| formula | space group | case | method | remark | result | measured |
|---|---|---|---|---|---|---|
| tantalum pentoxide | Cmmm | (010)-oriented surface, 13.0 Å slab | PBEsol | - | mean nearest-neighbour distance 1.922 Å; geometric slab thickness excluding atomic radii 10.97 Å; minimum distance between any two atoms 1.871 Å | - |
| cadmium manganese telluride CdMnTe2 | Cmmm | Bi_{Te} (next to 4 Cd and 2 Mn), substitution level 1/16 | PBE | - | lattice parameter a 8.406 Å; lattice parameter b 12.06 Å; c-axis length 4.215 Å; ⟨dNN⟩ (dopant site, 6-fold coordination) 3.033 Å; change in cell volume per atom 0.328 % | - |
| hafnium germanate | Cmmm | - | RPBE | - | electron effective mass 0.33 m0 | - |
| HfZr3CN3 | R3m | - | LDA | - | near-Fermi-level density of states (DOS, window half-width ≈ 0.4 eV) 0.300 states/eV per atom | - |
| rock-salt magnesium selenide | - | (001)-oriented surface, 13.6 Å slab | HSE06@PBE | - | calculated Eg (direct) 3.084 eV | bulk MgSe (zincblende, F-43m): band gap = 4.0 eV |
| tungsten tantalum sulfide WTaS4 | P-3m1 | neutral v_{Ta}, 48-atom supercell, referenced to the pure elements | PBE+D3(BJ) | - | formation energy E_f 5.57 eV | - |
| In2SeS | R3m | 2D sheet, 1 layer thick | HSE06@PBE | doubtful | ionization potential 6.80 eV | - |
| PtPdSi | I-4m2 | - | PBEsol | doubtful | near-Fermi-level density of states (DOS, window half-width ≈ 0.2 eV) 0.426 states/eV per atom; average band velocity magnitude at EF 6.790 10⁵ m/s | - |
| magnesium zinc oxide MgZnO2 | R3m | (11-20)-oriented surface, 9.8 Å slab | PBE+D3 | doubtful: it includes the strain energy of another functional's geometry | specific surface energy 1.38 J m⁻² | - |
| NaLiCl2 | P4/mmm | - | PET-OMat-S (machine-learned potential) | - | cell volume per atom 20.4 Å³ per atom | - |
| InGaSSe | R3m | 2D sheet, thickness of 4 layers | PET-OMat-S+D3(BJ) (machine-learned potential) | - | cleaving energy 0.30 J m⁻² | - |
| Ca2Si3C | R32 | - | LDA | - | near-Fermi-level density of states (DOS, window half-width ≈ 0.4 eV) 0.303 states/eV per atom | - |
| SnSi2Ge3 | I-4m2 | (100) surface, 4.0 Å film, hydrogen-capped | PBEsol | - | film thickness t between the outermost non-hydrogen atom centers 2.135 Å; minimum pair distance r_min (H atoms omitted) 2.376 Å | - |
| PdPtCl4 | Pc | - | PBE+D3(BJ) | - | mean interlayer distance 5.036 Å | - |
| In3P2As | P3m1 | neutral P-on-As antisite, 24-atom cell | PBEsol | - | avg. 1NN radial relaxation around the defect (+ outward, − inward) -0.057 Å; maximum atomic displacement in the host lattice 0.073 Å | - |
| platinum palladium nickel silicide PtPd3Ni2Si3 | Amm2 | (010)-oriented surface, 5.3 Å slab | PBEsol | - | near-Fermi-level density of states (DOS, window half-width ≈ 0.2 eV) 0.356 states/eV per atom | - |